Computed values

At the r²SCAN level, TaSbO<sub>5</sub> [I4mm, No. 107] (external pressure of 8 GPa) shows an electron effective mass m* of 1.26 m0.
According to LDA, In<sub>2</sub>Al<sub>2</sub>S<sub>3</sub>Se [Pm, No. 6] (-0.75% (010) biaxial strain) (remark: doubtful) has an electron effective mass m* of 0.39 m0.
At the GGA-PBEsol level, Cd<sub>5</sub>STe<sub>4</sub> [R3m, No. 160] (+0.8% axial strain in the [11-20] direction) (remark: doubtful: the gap is so narrow that the bands may be inverted) shows an electron effective mass m* of 0.05 m0.
According to GGA-PBE, Sr2InNbO6 [Fm-3m] (remark: doubtful) has an electron effective mass m* of 2.55 m0.
At the PBE+rVV10L level, cubic Cs<sub>3</sub>Sb [Fm-3m, No. 225] (-1% axial strain in the [110] direction) shows an electron effective mass m* of 0.14 m0.
At the LAK level, In<sub>3</sub>BP<sub>2</sub>As<sub>2</sub> [Pmm2, No. 25] shows an electron effective mass m* of 0.09 m0.
According to BLYP, Pd<sub>3</sub>Nb<sub>2</sub>Se<sub>8</sub> [Pbam, No. 55] has an electron effective mass m* of 0.60 m0.
According to GGA-PBEsol, YScInN<sub>3</sub> [P3m1, No. 156] ([11-20]–[1-100] shear strain: +4.5%) has an electron effective mass m* of 0.45 m0.
According to GGA-PBE, defect chalcopyrite ZnGa<sub>2</sub>Te<sub>4</sub> [I-4, No. 82] has an electron effective mass m* of 0.11 m0.
According to optB88-vdW, Li<sub>3</sub>NbS<sub>4</sub> [P-43m, No. 215] (+2.25% (001) biaxial strain) (remark: doubtful) has an electron effective mass m* of 1.95 m0.
At the GGA-PBEsol level, a sheet of Ga4Se3S shows an electron effective mass m* of 0.21 m0.
According to GGA-PBEsol, Mg<sub>5</sub>HgS<sub>3</sub>Te<sub>3</sub> [P3m1, No. 156] (remark: doubtful: the gap is so narrow that the bands may be inverted) has an electron effective mass m* of 0.16 m0.
At the PBE+D3(BJ) level, NaAgB2Se4 [I422] shows an electron effective mass m* of 0.16 m0.
At the GGA-PBEsol level, ScTlS<sub>2</sub> [P6<sub>3</sub>/mmc, No. 194] ([0001]–[1-100] shear strain: +1.8%) (remark: doubtful) shows an electron effective mass m* of 0.95 m0.
According to mBJ, MgLaYO<sub>4</sub> [I4mm, No. 107] (constrained to the MgLaScO<sub>4</sub> lattice) has an electron effective mass m* of 0.92 m0.
At the vdW-DF2 level, CdZn<sub>3</sub>S<sub>2</sub>Se<sub>2</sub> [P3m1, No. 156] shows an electron effective mass m* of 0.08 m0.
According to PW91, Ge<sub>2</sub>N<sub>2</sub>O [Cmc2<sub>1</sub>, No. 36] (+1.5% biaxial (001) strain at constant perpendicular cell length) has an electron effective mass m* of 0.31 m0.
According to GGA-PBE, InAlP2 [F-43m] has an electron effective mass m* of 0.29 m0.
At the r²SCAN level, zircon-type ScPO<sub>4</sub> (uniaxial ε_[110] = +1.5%, ε<sub>⊥</sub> = 0) (remark: doubtful) shows an electron effective mass m* of 2.75 m0.
At the r²SCAN level, SiGe [P-3m1, No. 164] (-4.5% axial strain in the [0001] direction) (remark: doubtful) shows an electron effective mass m* of 0.17 m0.
At the GGA-PBEsol level, Sc<sub>2</sub>AlGaO<sub>6</sub> [Cm, No. 8] (+2.4% (010) biaxial strain) shows an electron effective mass m* of 0.52 m0.
At the LAK level, Li<sub>2</sub>BiNbO<sub>6</sub> [Amm2, No. 38] (-3% axial strain in the [010] direction) (remark: doubtful) shows an electron effective mass m* of 0.70 m0.
At the PBE+D3 level, InGaSSe [R3m] shows an electron effective mass m* of 0.13 m0.
At the r²SCAN+D3(BJ) level, SiSe<sub>2</sub> [Ibam, No. 72] (-1.2% axial strain in the [001] direction) shows an electron effective mass m* of 0.68 m0.